Calculated properties

| crystal | space group | system | method | remark | result | lab value |
|---|---|---|---|---|---|---|
| GaB5N3Sb3 | P-6m2 | - | rev-vdW-DF2 | doubtful | unit cell dimension c 19.28 Å | - |
| ZnPb2O3 | P4mm | - | rev-vdW-DF2 | doubtful | unit cell dimension c 13.41 Å | - |
| Hf3Al3C5 | P63/mmc | +2% biaxial strain in the (10-10) plane | DFT (r2SCAN) | - | unit cell dimension c 27.90 Å; density ρ 8.376 g cm⁻³; average nearest-neighbour interatomic distance 2.130 Å; min. C–1NN distance 1.920 Å; longest C bond length in the first coordination shell 2.380 Å; out-of-plane strain ε⊥ for the (10-10) orientation -0.899 % | - |
| HgMn2Te3 | I-4m2 | non-spin-polarized | DFT (PBEsol) | doubtful | unit cell dimension c 18.76 Å | - |
| stannite-type SnZnCu2Se4 | - | biaxially strained by +0.75% in the (100) plane | DFT (PBEsol) | - | unit cell dimension c 11.41 Å; density ρ 5.701 g cm⁻³; average nearest-neighbour interatomic distance 2.424 Å; min. Sn–1NN distance 2.595 Å; longest Sn bond length in the first coordination shell 2.595 Å; out-of-plane strain ε⊥ for the (100) orientation -0.977 % | unstrained SnZnCu2Se4 (stannite, I-42m): a = 5.681, c = 11.34 Å (300 K), density = 5.67 g/cm³ (298 K) |
| Mo6TaTi | P4/mmm | +3% axial strain in the [100] direction | DFT (PBE) | - | unit cell dimension c 6.327 Å; density ρ 10.30 g cm⁻³; average nearest-neighbour interatomic distance 2.718 Å; min. Ti–1NN distance 2.713 Å; longest Ti bond length in the first coordination shell 2.798 Å; average lateral strain -0.952 % | - |
| ordered Sc0.75In0.25N | P4/mmm | -2% axial strain in the [100] direction | DFT (PBEsol) | - | unit cell dimension c 9.140 Å; density ρ 5.550 g cm⁻³; average nearest-neighbour interatomic distance 2.225 Å; min. N–1NN distance 2.203 Å; longest N bond length in the first coordination shell 2.367 Å; average lateral strain 0.433 % | - |
| Au4V | I4/m | biaxially strained by +2.4% in the (110) plane | DFT (PBE) | - | unit cell dimension c 4.141 Å; density ρ 15.91 g cm⁻³; average nearest-neighbour interatomic distance 2.848 Å; min. V–1NN distance 2.849 Å; longest V bond length in the first coordination shell 2.948 Å; out-of-plane strain ε⊥ for the (110) orientation -2.765 % | unstrained Au4V (Ni4Mo type, I4/m): a = 6.4, c = 3.98 Å |
| ZnPbSeTe | R3m | - | DFT (PBE) | doubtful | unit cell dimension c 22.31 Å | - |
| Ge7Si3 | R3m | +0.5% biaxial strain in the (11-20) plane | DFT (PBE) | - | unit cell dimension c 49.22 Å; density ρ 4.309 g cm⁻³; average nearest-neighbour interatomic distance 2.437 Å; min. Ge–1NN distance 2.436 Å; longest Ge bond length in the first coordination shell 2.502 Å; out-of-plane strain ε⊥ for the (11-20) orientation -0.204 % | - |
| defect chalcopyrite CdAl2Te4 | I-4 | -2% uniaxial strain along [100] | DFT (PBE) | - | unit cell dimension c 12.04 Å; density ρ 4.806 g cm⁻³; average nearest-neighbour interatomic distance 2.687 Å; min. Cd–1NN distance 2.866 Å; longest Cd bond length in the first coordination shell 2.867 Å; average lateral strain 0.619 % | unstrained CdAl2Te4 (defect chalcopyrite (uncertain), I-4): a = 6.011, c = 12.21 Å (298 K); unstrained CdAl2Te4 (defect chalcopyrite, I-4): density = 5.1 g/cm³ (structure uncertain) |
| Al2CuRu | P4/mmm | biaxially strained by -1% in the (100) plane | DFT (PBE) | - | unit cell dimension c 5.665 Å; density ρ 6.804 g cm⁻³; average nearest-neighbour interatomic distance 2.580 Å; min. Al–1NN distance 2.569 Å; longest Al bond length in the first coordination shell 3.100 Å; out-of-plane strain ε⊥ for the (100) orientation 1.012 % | - |
| Al2CuNi | P4/mmm | biaxially strained by -0.5% in the (100) plane | DFT (PBEsol) | - | unit cell dimension c 5.858 Å; density ρ 5.991 g cm⁻³; average nearest-neighbour interatomic distance 2.494 Å; min. Cu–1NN distance 2.551 Å; longest Cu bond length in the first coordination shell 2.929 Å; out-of-plane strain ε⊥ for the (100) orientation 0.697 % | - |
| AlTi6SiC4 | P-6m2 | -2% axial strain in the [11-20] direction | DFT (PBE) | - | unit cell dimension c 18.25 Å; density ρ 4.402 g cm⁻³; average nearest-neighbour interatomic distance 2.208 Å; min. C–1NN distance 2.064 Å; longest C bond length in the first coordination shell 2.210 Å; average lateral strain 0.402 % | unstrained Ti3Si0.5Al0.5C2 (alloy, P63/mmc): density = 4.35 g/cm³ (polycrystal, 298 K) |
| LiHgC12 | P6/mmm | - | DFT (PBE) | doubtful | unit cell dimension c 12.14 Å; mean distance between the mercury site and the 18 closest atoms 4.368 Å | - |
| TiTaCo6 | P4/mmm | +4.5% biaxial strain in the (100) plane | DFT (PBE) | - | unit cell dimension c 7.577 Å; density ρ 9.798 g cm⁻³; average nearest-neighbour interatomic distance 2.545 Å; min. Ti–1NN distance 2.541 Å; longest Ti bond length in the first coordination shell 2.665 Å; out-of-plane strain ε⊥ for the (100) orientation -5.471 % | - |
| ordered Mg0.5Zn0.5O | P4/mmm | biaxially strained by -0.75% in the (100) plane | DFT (PBE) | - | unit cell dimension c 4.258 Å; density ρ 5.147 g cm⁻³; average nearest-neighbour interatomic distance 2.129 Å; min. Zn–1NN distance 2.129 Å; longest Zn bond length in the first coordination shell 2.147 Å; out-of-plane strain ε⊥ for the (100) orientation 0.494 % | - |
| InTlN2 | P3m1 | biaxially strained by +2% in the (10-10) plane | DFT (PBEsol) | - | unit cell dimension c 11.90 Å; density ρ 8.657 g cm⁻³; average nearest-neighbour interatomic distance 2.198 Å; min. N–1NN distance 2.175 Å; longest N bond length in the first coordination shell 2.278 Å; out-of-plane strain ε⊥ for the (10-10) orientation -1.851 % | - |
| V5B2Si T2 phase | - | biaxially strained by -0.8% in the (100) plane | DFT (r2SCAN) | - | unit cell dimension c 10.62 Å; density ρ 5.768 g cm⁻³; average nearest-neighbour interatomic distance 2.166 Å; min. Si–1NN distance 2.441 Å; longest Si bond length in the first coordination shell 2.655 Å; out-of-plane strain ε⊥ for the (100) orientation 0.362 % | unstrained V5B2Si (T2, I4/mcm): a = 5.81, c = 10.79 Å (X-ray powder diffraction) |
| Ni2Co2FeAl3 | I4mm | -0.8% axial strain in the [100] direction | DFT (PBEsol) | - | unit cell dimension c 11.22 Å; density ρ 6.784 g cm⁻³; average nearest-neighbour interatomic distance 2.430 Å; min. Co–1NN distance 2.406 Å; longest Co bond length in the first coordination shell 2.851 Å; average lateral strain 0.229 % | - |
| ordered Hf0.5Ti0.5N | P4/mmm | biaxially strained by +1% in the (100) plane | DFT (PBEsol) | - | unit cell dimension c 4.411 Å; density ρ 9.957 g cm⁻³; average nearest-neighbour interatomic distance 2.193 Å; min. Ti–1NN distance 2.193 Å; longest Ti bond length in the first coordination shell 2.206 Å; out-of-plane strain ε⊥ for the (100) orientation -0.603 % | - |
| Ti2TaNbCo8 | R3m | +3% uniaxial strain along [11-20] | DFT (PBEsol) | - | unit cell dimension c 22.68 Å; density ρ 9.610 g cm⁻³; average nearest-neighbour interatomic distance 2.427 Å; min. Co–1NN distance 2.309 Å; longest Co bond length in the first coordination shell 2.865 Å; average lateral strain -0.756 % | - |
| Ru2PtNi | P4/mmm | +2.4% uniaxial strain along [100] | DFT (PBEsol) | - | unit cell dimension c 3.778 Å; density ρ 14.32 g cm⁻³; average nearest-neighbour interatomic distance 2.640 Å; min. Pt–1NN distance 2.640 Å; longest Pt bond length in the first coordination shell 2.678 Å; average lateral strain -0.750 % | - |
| Li2ZnSnS4 | I-42m | +0.75% uniaxial strain along [100] | DFT (PBE) | - | unit cell dimension c 11.54 Å; density ρ 3.124 g cm⁻³; average nearest-neighbour interatomic distance 2.396 Å; min. Sn–1NN distance 2.437 Å; longest Sn bond length in the first coordination shell 2.437 Å; average lateral strain -0.318 % | unstrained Li2ZnSnS4 (phase not stated): density = 3.173 g/cm³ (calculated from X-ray cell) |